DFT (r2SCAN) run on hexagonal MnIrSi (No. 189) finished: calculated band gap = 0.0 eV
TASK run on Ba2YUO6 (Fm-3m) finished: calculated band gap = 1.7 eV
r²SCAN+rVV10 run on La2YMnO6 (P21/c) finished: calculated band gap = 1.8 eV
r²SCANh run on rhombohedral LuCd2TaO6 (No. 146) finished: calculated band gap = 4.3 eV